First-principles data

r2SCAN+rVV10 predicts that the reaction P-O + H2S → P-SH + H-O of one molecule with one P-O bond in amorphous phosphosilicate with a 1:8 phosphorus-to-silicon atom ratio (represented by Si<sub>32</sub>P<sub>4</sub>O<sub>74</sub>) (at one 1.56 Å bond picked as typical, with the attacked P bonded to 4 O, and the leaving O to 1 P and 1 Si at an angle of 153° to the bond, in the product) (remark: the glass is a bond-switching model) has a Bader charge on P at the site of attack of 3.34 e, a Bader charge on the leaving O atom of -1.49 e, a q<sub>Bader</sub>(S of the molecule) of -0.43 e and a Bader effective charge of the H atom that undergoes transfer of 0.68 e.
r2SCAN+rVV10 gives the reaction P=O + H2 → P(H)-OH of one molecule with one P=O bond in borophosphosilicate glass with three B and two P to 14 Si (modelled as Si28B6P4O75) (at one 1.45 Å bond picked as typical, with the attacked P bonded to O at 1.45, O at 1.56, O at 1.56 and O at 1.58 Å, and the double bond's O to 1 P, in the product) (remark: the glass is a bond-switching model) a Bader charge on P at the site of attack of 3.58 e, a net charge of the double-bond O atom (Bader partitioning) of -1.37 e, a Bader charge of the molecule's attacking hydrogen of -0.55 e and a Bader effective charge of the H atom that undergoes transfer of 0.64 e.